Simulation summary

According to r2SCAN, Si41C39 in P-4 has a crystallographic density D_x of 3.19 g/cc, an energy above the lowest-energy combination of other phases of 44 meV/atom and a cohesive energy E_c of 6.35 eV atom⁻¹.

According to r2SCAN, 6H-SiC in P63mc has a crystallographic density D_x of 3.22 g/cc, an energy above the lowest-energy combination of other phases of -300 meV/atom and a cohesive energy E_c of 6.44 eV atom⁻¹. As measured, SiC (P63mc) has a density of 3.2 g/cm³ (α (6H)) and a cohesive energy of 6.34 eV per atom (6H).

According to r2SCAN+rVV10, the (011) facet of Cs8Pb7HgBr24 in No. 2 has a surface energy σ of 0.2 J m⁻².

At the r2SCAN level, RbZn2VMoO8 in No. 15 shows a net magnetization of 0.0 μB/atom.

According to r2SCAN+rVV10, CdI2-type magnesium bromide has a crystallographic density D_x of 3.85 g/cc and a cohesive energy E_c of 3.29 eV atom⁻¹. Measurements on it find a density of 3.72 g/cm³ (trigonal) and a cohesive energy of 3.12 eV per atom (heats of formation).

At the r2SCAN level, Cu12Al in No. 204 shows a net magnetization of 0.0 μB/atom.

At the r2SCAN level, WNiP8 in P-31c shows a crystallographic density D_x of 5.53 g/cc, an energy above the lowest-energy combination of other phases of 15 meV/atom, a cohesive energy E_c of 4.24 eV atom⁻¹ and a DOS(E_F) of 0.17 per eV per atom.

At the r2SCAN level, Ni6IrCu in No. 187 shows a ΔE_f of 0.0 eV atom⁻¹.